Calculated properties

A surface Co atom (bonded to 7 Si, and to Si of the adsorbate; 0.5 Å below the adsorbate-free surface's top heavy atom) beside intact adsorbed SiH3 on bare CoSi2(111), ending in a Si-Co-Si trilayer (coverage 0.91 per nm²) was studied in r2SCAN+rVV10, where its shortest bond length Co-Si equals 2.27 Å, its longest bond length Co-Si equals 2.41 Å and its bond length Co-Si (to the adsorbate) equals 2.22 Å.